a-ZrO2 with a Ba overlayer by r²SCAN (remark: a learned potential made the glass) -> work function of the separated electrode 2.36 eV
Cr–Si (110) interface by r²SCAN -> interfacial energy 1.26 J m-2